When Hf2BTe MAX phase (spin-orbit: if heavy) is calculated with the Boltzmann equation for a metal (on r²SCAN's electron-phonon coupling, with PBEsol's spin-orbit correction), the phonon contribution to the electrical resistivity at 300 K at the r2SCAN level, with any spin-orbit coupling (SOC) correction included is 32.21 μΩ-cm, the ρ_el-ph (T = 300 K, lowest-resistivity direction) is 28.01 μΩ-cm, the electrical resistivity anisotropy ratio (max/min) is 1.64, the r2SCAN electron mean free path at 300 K, including any spin-orbit correction is 5.4 nm, the electron transport relaxation time τ_tr at 300 K (Drude model, r2SCAN, incl. any SOC correction) is 9.3 fs and the r2SCAN resistivity of a square wire of width 8 nm at 300 K, including any spin-orbit correction is 41.8 μΩ-cm.

We ran Boltzmann equation in PET-MAD, on a structure that the potential relaxed and DFT didn't on MgCd2Sb6 (I4122) (temperature: 300) and found that its Tr(κ_L)/3 at 300 K (BTE, ML interatomic potential) is 1.30 W/m-K, its lattice contribution to the thermal conductivity at 300 K, maximum over all directions (Boltzmann transport, machine-learnt potential) is 1.67 W/m-K, its lattice thermal conductivity along the least conductive direction at 300 K (BTE, machine-learned potential) is 1.11 W/m-K, its highest-to-lowest directional ratio of lattice thermal conductivity κ_l at 300 K obtained by solving the BTE with a machine learning potential (MLP) is 1.50, its Tr(κ_L)/3 of the isotope-pure crystal at 300 K from the phonon Boltzmann equation with an ML interatomic potential is 1.31 W/m-K and its mean frequency-normalised phonon linewidth at 300 K from MLIP-based Boltzmann transport is 2.49 %.

We ran DFT-r2SCAN on a (211)-oriented surface of ordered Zr0.25Ti0.75 (#59) and found that its work function Φ is 3.85 eV.

We ran DFT-HSE06 on Be2Al3BS8 (#1) and found that its calculated VBM–CBM gap is 3.92 eV.

We ran DFT-r2SCAN on Mg2Ni9Zn2Ga6 (#166) and found that its ΔH_f is -0.35 eV atom⁻¹.

When MgHf4S8 (#216) is calculated with r²SCAN+rVV10, the volumetric mass density is 5.83 g cm⁻³, the decomposition energy ΔE_d (compound minus competing phases) is 26 meV/atom, the cohesive energy of the solid is 5.85 eV atom⁻¹ and the density of states at the Fermi energy is 0.46 per eV per atom.

We ran DFT-HSE06 on Sr2CuBi (#225) and found that its calculated lowest direct bandgap is 0.35 eV.

We ran DFT-r2SCAN on AuCu3-type YSn3 (#221) and found that its shear modulus is 14 GPa and its E-modulus is 40 GPa.